Computed values

Formula; Symmetry; Functional; Result
Cs₃MnH₆; #225; r²SCAN; "mean Bader atomic volume of cesium 37.6 Å³; mean Bader atomic volume of manganese 11.7 Å³; mean Bader atomic volume of hydrogen 12.6 Å³"
Fe3Si; P63/mmc; r²SCAN; "mean Bader atomic volume of iron 10.8 Å³; mean Bader atomic volume of silicon 13.5 Å³"
Zr3Cu4Sn4; I-42m; r²SCAN; "mean Bader atomic volume of zirconium 15.7 Å³; mean Bader atomic volume of copper 18.5 Å³; mean Bader atomic volume of tin 27.9 Å³"
LaAg₂ZnF₈; #2; r²SCAN; "mean Bader atomic volume of silver 17.1 Å³; mean Bader atomic volume of lanthanum 18.3 Å³; mean Bader atomic volume of zinc 9.2 Å³; mean Bader atomic volume of fluorine 13.5 Å³"